First-principles data

Formula	System	Functional	Remark	Nuclear quadrupole coupling constant C_Q of ¹⁷O [MHz]
low-density a-InGaZnO₄ model with ρ = 5.24 g·cm⁻³	O atom (bonded to 1 In and 2 Zn; 3.01 Å from the defect) at an O vacancy (charge +2; the missing O was bonded to 2 Ga and 1 Zn; nearest metals Ga at 1.8 Å, Ga at 2.0 Å, Zn at 2.3 Å, Zn at 3.0 Å and Zn at 3.7 Å)	HSE06 on r2SCAN geometries	such values missed their lab check; a learned potential made the glass; includes a lasting rearrangement of the glass	3.97